Calculated properties

Q: What does LDA on r2SCAN+rVV10 geometries give for the short-circuited WN(0001)/Pca2_1-ZrO2(111)/WN(0001) heterostructure with each electrode terminated by its W plane (single-domain slab with 6 cation planes, WN in the NiAs structure strained to fit it, atomically abrupt interfaces, polarization measured from the cubic fluorite structure) (remark: not checked against measurements)?
A: The Ez in the film (+z along the out-of-plane polarization) is 3.7 MV/cm.

Task: estimate the RPBE on r2SCAN+rVV10 geometries result for an MFM capacitor at 0 V (ferroelectric: tetragonal P4mm PbTiO3 (001), both electrodes: Cr (001)) (17 cation layers, PbO-terminated, bcc Cr strained to match the film, abrupt interfaces, single domain) (remark: not checked against measurements; carriers spilled into the film in r2SCAN+rVV10, so barriers and fields reflect a pinned band edge, not the interface).
Answer: Ez in the film (+z along the out-of-plane polarization) 0.5 MV/cm

Task: estimate the RPBE on r2SCAN+rVV10 geometries result for a wurtzite Al0.67Sc0.33N(0001) thin-film capacitor with its top and bottom Al(001) electrodes shorted together (8-cation-layer monodomain film, zigzag-chain ordering of the minority cation, abrupt interfaces, face-centered cubic aluminum strained to match) (remark: not checked against measurements; an electrode reconstructed).
Answer: Ez in the film (+z along the out-of-plane polarization) 3.3 MV/cm

Q: What does r2SCAN+rVV10 give for a shorted capacitor of polar (Pca21) Hf0.5Zr0.5O2 (001) between Mo(110) electrodes (8 cation planes thick, ordered alloy, bcc Mo strained to fit the film, abrupt single-domain model, polarization counted from cubic fluorite, with Ti in place of all the outermost cations at its top interface, polarized toward the top interface) (remark: not checked against measurements)?
A: The Ez in the film (+z along the out-of-plane polarization) is 1.3 MV/cm.

Q: What does LDA on r2SCAN+rVV10 geometries give for a shorted capacitor of wurtzite Ga0.67Sc0.33N (0001) between Ti(0001) electrodes (8 cation planes thick, ordered alloy with zigzag chains of the rarer cation, hcp Ti strained to fit the film, single domain) (remark: not checked against measurements; an electrode reconstructed; an interface reacted)?
A: The Ez in the film (+z along the out-of-plane polarization) is 2.9 MV/cm.

Q: What does PBEsol on r2SCAN+rVV10 geometries give for the TiN/Al0.67Sc0.33N/TiN stack in short circuit ((0001)-oriented wurtzite film, Ti-terminated (111) electrodes) (8 cation planes thick, ordered alloy with zigzag chains of the rarer cation, rock-salt TiN strained to fit the film, single domain, with 1/3 N added for each outermost cation at its top interface, polarized away from the top interface) (remark: not checked against measurements; the electrode is strained by up to 5.6%; an interface reacted; carriers spilled into the film in r2SCAN+rVV10, so barriers and fields reflect a pinned band edge, not the interface)?
A: The Ez in the film (+z along the out-of-plane polarization) is 11.3 MV/cm.

Task: estimate the r2SCAN+rVV10 result for a shorted capacitor of polar (Pca21) Hf0.5Zr0.5O2 (111) between Ru(0001) electrodes (6 cation planes thick, ordered alloy, hcp Ru strained to fit the film, abrupt single-domain model, polarization counted from cubic fluorite, with 1/2 O removed for each outermost cation at its top interface, polarized away from the top interface) (remark: not checked against measurements).
Answer: Ez in the film (+z along the out-of-plane polarization) 2.7 MV/cm

Q: What does RPBE on r2SCAN+rVV10 geometries give for a shorted capacitor of wurtzite Al0.67Sc0.33N (0001) between Mo(110) electrodes (6 cation planes thick, ordered alloy with zigzag chains of the rarer cation, bcc Mo strained to fit the film, abrupt single-domain model) (remark: not checked against measurements; the film is so thin that its interfaces distort its middle)?
A: The Ez in the film (+z along the out-of-plane polarization) is 3.9 MV/cm.